DFT results

rhombohedral perovskite lanthanum aluminum oxide, antimony at the aluminum position (Sb_Al), net magnetization 1 μB (q = +1), 0 μB (q = 0); HISS (remark: one charge is never the lowest (negative U); such values missed their lab check); Franck–Condon shift d_FC in charge state +1, from the geometry of charge state 0: 1.63 eV; Huang–Rhys factor on the q = +1 potential energy surface, starting from the q = 0 structure: 65; effective phonon frequency ħΩ for charge state +1 in the +1/0 configuration coordinate diagram: 22 meV; Franck–Condon shift d_FC in charge state 0, from the geometry of charge state +1: 2.07 eV; Huang–Rhys factor on the q = 0 potential energy surface, starting from the q = +1 structure: 50; effective phonon frequency ħΩ for charge state 0 in the +1/0 configuration coordinate diagram: 38 meV
Ru in P63/mmc, Mn-C pair (Mn on Ru's site and interstitial C), 96-site supercell, 3.34 Å apart, sharing 3 host neighbours, C beside 6 Ru; PBEsol on rescaled r2SCAN geometries (remark: not checked against measurements; the functionals find different magnetic states); pair binding energy (positive when binding is favorable): 0.065 eV
ordered Mg0.5Zn0.5O in Pmc2_1, #26, potassium dopant on a zinc site, atomically ordered alloy, each species in equilibrium with its pure elemental phase; HSE06 (remark: not checked against measurements); formation energy (E_F = E_g/2): 3.08 eV; q minimizing the formation energy E_f(q) at E_F = E_g/2 above the VBM: -1 e; defect formation energy at the valence band maximum (q = +1): 3.65 eV; defect formation energy at the valence band maximum (q = 0): 4.08 eV; defect formation energy at the valence band maximum (q = -1): 5.01 eV
monolayer PtS2 on a polar monolayer of α-In2Se3-type Ga2Te3, 2×2 on √3×√3 cells, rotated by 30°, the polar layer strained to fit, as the polar layer's dipole switches from away from PtS2 to toward it; optB86b-vdW (remark: not checked against measurements; rough, as the gap is nearly or fully closed; sensitive to the choice of valence shells); energy change per unit area: 0.93 meV/Å^2
Q³ α-cristobalite SiO2(101) surface (4.9 SiOH nm⁻²), band of the O-H stretch of OH bonded to Hf (the higher in wavenumber of 2 such; one mode per cell) at the reacting site after the step O-HfCl2(OH)* + H2O → O-HfCl(OH)2* + HCl (earlier: HfCl4 binds at O-H and loses Cl as HCl, then H2O replaces the grafted group's Cl with OH, releasing HCl), 1.6 nm² surface cell; rev-vdW-DF2 (remark: such values missed their lab check in r2SCAN+rVV10; the product may have lower forms); harmonic normal-mode frequency: 3816 cm^-1
non-crystalline Al2O3 carrying 7.2 OH per nm² of surface, Zr atom (bonded to 4 N, and to O of the surface) of intact adsorbed Zr(NEtMe)4, coverage = 0.45/nm2; r2SCAN+rVV10 (remark: one small patch, and a learned potential made the glass; the surface is metastable, as it has a lower form; at best metastable, as a reacted form is lower; a bond of the surface opens); minimum Zr–N bond length: 2.04 Å; largest bond length d(Zr–N): 2.34 Å; Zr(adsorbate)-O(surface) bond distance: 2.57 Å; perpendicular height above the outermost heavy atom of the adsorbate-free substrate: 1.3 Å
SiH2CH3 adsorbed on Si-terminated tetragonal MoSi2(112) precovered with 3.6 (Cp) per nm², supercell area of 1.65 nm²; RPBE//rev-vdW-DF2 (remark: the same calculation in rev-vdW-DF2 missed its lab check on clean surfaces; the layer rearranges into a higher form than its reference, and a lower one may exist; the search may have missed a lower arrangement of the layer); formation energy taking CH4(g), SiH4(g) and H2(g) as reference states: 1.24 eV
Si monovacancy near the interface between Si3N4 and Si(111), on the Si side, 7.0 Å from interface 1, site with 4 Si nearest neighbors, Fermi level at the Si valence band maximum, Si reservoir; HISS (remark: one site in one model; a nearby site is lower; a lower state of another sort isn't counted; not converged with the cell's size; not checked against measurements); ΔE_f, charge state -2: 7.13 eV